First-principles data

When a 2D slab of zirconium silicon telluride (uniaxially strained by +3% along a shortest lattice vector) is calculated with DFT (LDA), the σ_2D (uniaxial, tensile positive) is 4.999 N/m.